DFT results

crystal, space group, method, Abbe number from the HSE06 band structure, "electronic dielectric constant ε∞ (HSE06, IPA)", linear absorption coefficient at a wavelength of 193 nm from HSE06 hybrid-functional bands [per μm]
Na₂MnTeO₆, R3, HSE06 with independent particles, 19.6, 3.70, 52.85
LiMnVF₆, P4₂nm, HSE06 with independent particles, 65.8, 2.22, 5.90
Cs₂MnF₅, P4/mmm, HSE06 with independent particles, 62.6, 2.17, 3.90
Ti₃Sn₇O₂₀, Cmmm, HSE06 with independent particles, 28.4, 4.11, 47.43